First-principles data

Sr3Au3Al2 [Cmcm] was studied in r2SCAN, where its ΔHf equals -0.69 eV per atom.